Calculations on the (01-12) surface of barium nickel vanadate (BaNi2V2O8) (space group R-3) (O termination above Ni, from the bulk band edges) with r²SCAN+U yield an E_vac − E_CBM of 3.70 eV.

Calculations on the (0001) surface of Al5C3N (space group P6_3/mmc) (Al termination above C, from the bulk band edges) with r2SCAN yield an E_vac − E_CBM of 2.46 eV.

Calculations on the (110) surface of Be2GeSiAs4 (space group I-4) (BeGeAs2 termination above As, from the bulk band edges) with r2SCAN yield an E_vac − E_CBM of 4.38 eV.

Calculations on the (001) surface of C14H13AgBF4N5 (space group P-1) (ending in H (out of CH) over H (out of AgH), Ag (out of AgH), C (out of CH) and C, from the bulk band edges) with HSE06 yield an E_vac − E_CBM of 2.55 eV.

Calculations on the (001) surface of YMgScSe4 (space group Imma) (ending in half a plane of Mg over Sc2Se4, from the bulk band edges) with HSE06 yield an E_vac − E_CBM of 4.23 eV.

With r2SCAN, we obtain for the (001) surface of Ba3Ge2B6O16 (space group P-1) (O termination above Ge, O, O and O, from the bulk band edges) an E_vac − E_CBM of 5.03 eV.

Calculations on the (30-1) surface of BeZnSe2 (space group Cm) (Zn2Be2Se3 termination above Se, from the bulk band edges) with HSE06 yield an E_vac − E_CBM of 2.83 eV.

With r²SCAN+U, we obtain for the (001) surface of CaFeO2 (space group P-421m) (ending in Ca over 2 O, from the bulk band edges) an E_vac − E_CBM of 0.12 eV.

Calculations on the (110) surface of gallium monoxide (GaO) (space group P4_12_12) (O termination above GaO, from the bulk band edges) with HSE06 yield an E_vac − E_CBM of 1.64 eV.

Calculations on the (110) surface of nickel niobate (NiNb2O6) (space group P4_2/mnm) (2 O termination above O, from the bulk band edges) with r²SCAN+U yield an E_vac − E_CBM of 5.03 eV.

Calculations on the (100) surface of AlGaBaTe4 (space group P4/nbm) (2 Te termination above BaGaAl, from the bulk band edges) with HSE06 yield an E_vac − E_CBM of 4.14 eV.

With r2SCAN, we obtain for the (010) surface of BeB2C2 (space group Pmmn) (ending in Be over B4C4, from the bulk band edges) an E_vac − E_CBM of 3.26 eV.

Calculations on the (01-12) surface of cesium nonachlorodithallate(III) (Cs3Tl2Cl9) (space group R-3c) (half a plane of Cl termination above Cs, from the bulk band edges) with HSE06 yield an E_vac − E_CBM of 4.67 eV.

With HSE06, we obtain for the (101) surface of CuGaGeTe4 (space group I-4) (ending in Te over Cu, from the bulk band edges) an E_vac − E_CBM of 4.78 eV.

With r2SCAN, we obtain for the (100) surface of lanthanum calcium borate (CaLa2B10O19) (space group C2) (B termination above O, from the bulk band edges) an E_vac − E_CBM of 1.79 eV.

Calculations on the (0001) surface of LN-type zinc metastannate (half a plane of Sn termination above Zn, from the bulk band edges) with HSE06 yield an E_vac − E_CBM of 4.27 eV.

Calculations on the (001) surface of C7H6NNaO3S2 (space group P2_12_12_1) (H termination above CH, from the bulk band edges) with HSE06 yield an E_vac − E_CBM of 2.18 eV.

Calculations on the (110) surface of GaAgSeS (space group Cc) (S termination above Ga, from the bulk band edges) with r2SCAN yield an E_vac − E_CBM of 4.83 eV.

With r²SCAN+rVV10, we obtain for the (110) surface of Ga2Ag2Te3S (space group C2) (S termination above Ga, from the bulk band edges) an E_vac − E_CBM of 4.55 eV.

Calculations on the (210) surface of Dion–Jacobson layered perovskite Nb2BiCsO7 (half a plane of O termination above NbO2, from the bulk band edges) with r2SCAN yield an E_vac − E_CBM of 4.33 eV.

With r²SCAN+rVV10, we obtain for the (10-1) surface of Sn2TeSe6 (space group C2/m) (half a plane of Se termination above half a plane of Se, Sn, Se and Sn, from the bulk band edges) an E_vac − E_CBM of 5.53 eV.

Calculations on the (0001) surface of Sr3GeN3 (space group R-3) (3 Sr termination above Ge, from the bulk band edges) with HSE06 yield an E_vac − E_CBM of 2.13 eV.

Calculations on the (01-12) surface of RuSr4O6 (space group R-3c) (O termination above Sr, from the bulk band edges) with r2SCAN yield an E_vac − E_CBM of 3.36 eV.

With HSE06, we obtain for the (001) surface of beta-K2SO4-type rubidium tetrachlorocobaltate (Rb termination above 2 Cl, pattern: 2 of 2 that end so, from the bulk band edges) an E_vac − E_CBM of 2.07 eV.